Calculated properties

gaseous Ga(OMe), name: methoxogallium by r2SCAN-D4//ωB97X-D3(BJ) (remark: not checked against measurements) → vertical ionisation energy (VIE) 9.15 eV, IE_ad 8.95 eV
gaseous BiF4, name: bismuth tetrafluoride by PBE0-D3(BJ)//ωB97X-D3(BJ) (remark: not checked against measurements) → vertical ionisation energy (VIE) 11.76 eV, IE_ad 11.40 eV, vertical first electron affinity 4.42 eV, adiabatic electron affinity EA_ad 5.14 eV, vertical detachment energy of the anion 5.61 eV
gaseous LuCl3, name: lutetium trichloride by CCSD(T)//ωB97X-D3(BJ) (remark: not checked against measurements) → vertical ionisation energy (VIE) 11.71 eV, IE_ad 10.85 eV, vertical first electron affinity 1.34 eV, adiabatic electron affinity EA_ad 1.58 eV, vertical detachment energy of the anion 1.73 eV
gaseous FeI2(CO)4, name: tetracarbonyldiiodoiron by PBE0-D3(BJ)//ωB97X-D3(BJ) (remark: not checked against measurements) → vertical ionisation energy (VIE) 8.36 eV, adiabatic ionization potential with rearrangement of the cation 8.09 eV, adiabatic electron affinity EA_ad 2.58 eV
gaseous AsHF, name: fluorohydridoarsenic by CCSD(T)//ωB97X-D3(BJ) (remark: not checked against measurements) → vertical ionisation energy (VIE) 9.28 eV, IE_ad 9.20 eV, vertical first electron affinity 1.10 eV, adiabatic electron affinity EA_ad 1.22 eV, vertical detachment energy of the anion 1.30 eV
gaseous Rh(EtCp)(C2H4), name: (ethylcyclopentadienyl)(ethylene)rhodium by r2SCAN-D4//ωB97X-D3(BJ) (remark: not checked against measurements) → vertical ionisation energy (VIE) 6.63 eV, IE_ad 6.39 eV, vertical first electron affinity 0.62 eV, adiabatic electron affinity EA_ad 1.00 eV, vertical detachment energy of the anion 1.41 eV
gaseous B(SiH3)3, name: tris(silyl)borane by r2SCAN-D4//ωB97X-D3(BJ) (remark: not checked against measurements) → vertical ionisation energy (VIE) 9.55 eV, adiabatic ionization potential with rearrangement of the cation 8.47 eV, vertical first electron affinity 1.76 eV, adiabatic electron affinity EA_ad 2.16 eV, vertical detachment energy of the anion 2.46 eV
gaseous TaMe5, name: pentamethyltantalum by CCSD(T)//ωB97X-D3(BJ) (remark: not checked against measurements) → vertical ionisation energy (VIE) 8.99 eV, adiabatic ionization potential with rearrangement of the cation 7.75 eV, vertical first electron affinity 0.19 eV, adiabatic electron affinity EA_ad 0.52 eV, vertical detachment energy of the anion 0.82 eV
gaseous IrCl(PF3), name: chloro(trifluorophosphine)iridium by B2GP-PLYP-D3(BJ)//ωB97X-D3(BJ) (remark: not checked against measurements; not a one-electron transition, so may not be a spectrum's first strong band) → vertical ionisation energy (VIE) 9.80 eV
gaseous Co(CO)2(NO)(NH3), name: amminedicarbonyl(nitrosyl)cobalt by B2GP-PLYP-D3(BJ)//ωB97X-D3(BJ) (remark: not checked against measurements; an electronic state is unsure) → vertical ionisation energy (VIE) 7.95 eV
gaseous GaCl(NH2)2, name: diamidochlorogallium by r2SCAN-D4//ωB97X-D3(BJ) (remark: this method's mean absolute error is over its lab check's limit) → vertical ionisation energy (VIE) 9.09 eV
gaseous IrF3, name: iridium trifluoride by PBE0-D3(BJ)//ωB97X-D3(BJ) (remark: not checked against measurements) → vertical ionisation energy (VIE) 11.05 eV, vertical first electron affinity 2.45 eV